First-principles data

According to WC, tetragonal Hf3TaRh2 (P4/mmm, No. 123) has an electronic density of states near the Fermi level (within about 0.2 eV) of 0.655 states/eV per atom.